compound & space group & system & method & remark & isotropic part a_iso of the ¹⁸¹Ta hyperfine tensor [MHz] \\
\hline
monoclinic HfO2 & P21/c & Lu on Hf's site next to Ta on Hf's site, charge +1, spin 1/2, about C1 symmetry, nucleus: Ta with 7 O at 1.91 to 2.21 Å, part of the defect, 3.71 Å from the atom with the most spin & DD-PBE0 on HSE06 geometries & transition-metal guests' couplings missed their lab check; the PAW potential made test molecules' isotropic parts too large; the isotropic part lacks core polarization & -3.05 \\